When a (100)-oriented CrB-type ScSi surface (5.9-Å-thick slab) is calculated with DFT (PBEsol), the density of states within about 0.2 eV of the Fermi energy is 1.166 states/eV per atom.

We ran hybrid DFT (HSE06) on a (110)-oriented tetragonal C2Ce surface (I4/mmm) (13.1-Å-thick slab) and found that its density of states within about 0.2 eV of the Fermi energy is 0.576 states/eV per atom.

We ran r2SCAN+SOC on a (10-10)-oriented AlB6Hf2 surface (P6/mmm) (9.2-Å-thick slab) and found that its density of states within about 0.2 eV of the Fermi energy is 0.336 states/eV per atom.

When a (11-20)-oriented CoFe5Mn2 surface (P-6m2) (4.9-Å-thick slab) is calculated with DFT (r2SCAN), the density of states within about 0.2 eV of the Fermi energy is 0.640 states/eV per atom, the spin polarization P close to the Fermi level is -53.01 % and the largest local magnetic moment (spin contribution) is 4.228 Bohr magnetons.

We ran DFT (r2SCAN) on a (010) surface slab of ScZn3Zr (≈13-Å-thick layer, indices in the ordered crystal's lattice basis) and found that its density of states within about 0.2 eV of the Fermi energy is 0.741 states/eV per atom.

When a (001)-oriented Si6V2W surface (C222) (12.7-Å-thick slab) is calculated with r2SCAN+rVV10, the density of states within about 0.2 eV of the Fermi energy is 0.484 states/eV per atom, the spin polarization P close to the Fermi level is -12.01 % and the largest local magnetic moment (spin contribution) is 1.408 Bohr magnetons.

When a (11-20)-oriented Ni3PtSc4 surface (R-3m) (6.7-Å-thick slab) is calculated with DFT (PBEsol) (remark: doubtful), the density of states within about 0.2 eV of the Fermi energy is 0.767 states/eV per atom.

We ran hybrid DFT (HSE06) on a (010)-oriented AgW7 surface (Cmmm) (4.4-Å-thick slab) and found that its density of states within about 0.2 eV of the Fermi energy is 0.550 states/eV per atom.

When a (0001)-oriented Pd3Te2 surface (R32) (7.9-Å-thick slab) is calculated with HISS, the density of states within about 0.2 eV of the Fermi energy is 0.576 states/eV per atom.

We ran DFT (r2SCAN) on the (100) surface of Ru3Ga2Al (Cmmm) (8.4 Å film) and found that its density of states within about 0.2 eV of the Fermi energy is 0.949 states/eV per atom.

When a (0001)-oriented BaPb3 surface (R-3m) (5.7-Å-thick slab) is calculated with DFT (LDA), the density of states within about 0.2 eV of the Fermi energy is 0.519 states/eV per atom.

When YPt2Al (P63/mmc) is calculated with DFT (PBEsol), the density of states within about 0.2 eV of the Fermi energy is 0.502 states/eV per atom.

When a (110) surface slab of Ca3Sr4 (~10 Å slab cut parallel to the {110} planes of the cubic parent structure) is calculated with DFT (r2SCAN), the density of states within about 0.2 eV of the Fermi energy is 1.389 states/eV per atom.

We ran hybrid DFT (HSE06) on the (001) surface of Au4Si (C2221) (7.8 Å film) and found that its density of states within about 0.2 eV of the Fermi energy is 0.280 states/eV per atom.

We ran DFT (LDA) on the (100) surface of Cu7Al3 (C2/m) (19.2 Å film) and found that its density of states within about 0.2 eV of the Fermi energy is 0.299 states/eV per atom.

We ran DFT (LDA) on the (100) surface of La2Au2Ga (P4/mbm) (15.7 Å film) and found that its density of states within about 0.2 eV of the Fermi energy is 0.868 states/eV per atom.